DFT results

GGA-PBEsol gives Fe/Ti(0001) (single adatom, B step, triangular microfacet) (remark: the adatom is metastable, as it's lower once it enters or rearranges the surface; functionals disagree on its spin) a distance to the nearest Ti atom (at the step's foot) of 2.08 Å and a magnitude of its Hirshfeld spin moment (at the step's foot) of 0.00 μB.